First-principles data

- (100)-oriented GaZnAu₂Sr surface (space group I-4m2), slab thickness = 6.4 Å: HSE06 E_vac − E_F 3.4 eV
- (10-10)-oriented Ag₃Pt₂Sc₃ surface (space group P-62m), slab thickness = 12.5 Å: HSEsol (remark: doubtful: it includes the strain energy of another functional's geometry) E_surf 1.9 J m⁻²
- (010)-oriented ordered MgS₀.₅Se₀.₅ surface (space group Pmmn), slab thickness = 5.3 Å: PBEsol electron affinity (EA) 2.9 eV
- (11-20)-oriented InAu₃Sc₄ surface (space group R-3m), slab thickness = 9.6 Å: HSE06 calculated electronic band gap 0.0 eV